Computed values

antifluorite rubidium telluride (Fm-3m) by HSEsol -> calculated Eg (direct) 2.90 eV, calculated electronic band gap Eg with SOC included 2.45 eV, ρ_calc 3.31 g/cm^3, decomposition energy ΔEd (compound minus competing phases) -162 meV/atom; vs expt.: Rb2Te (phase not stated): band gap = 3.3 eV, density = 3.62 g/cm³ (pycnometric)